First-principles data

| compound | case | theory | remark | lg(k/s⁻¹) for the reaction starting from the adsorbed state, 400 °C |
|---|---|---|---|---|
| amorphous SiO2 with 4.1 OH per nm² | reaction O-[C5H13O2Si]* + MoF6 → O-MoF5* + [C5H13O2Si]F at a full inhibitor layer of trimethoxy(propyl)silane (bound by Si(nPr)(OMe)3 + H* → SiC5H13O2* + CH4O; 2.8 per nm²), less one molecule per cell,, 1.45 nm² cell, gas at 10 Pa | transition-state theory on optB88-vdW//r2SCAN+rVV10 | not checked against measurements; from a constrained structure, not a true saddle; one patch of a glass that a learned potential made; the slab has a lower form; with estimated vibrations | -2.7 |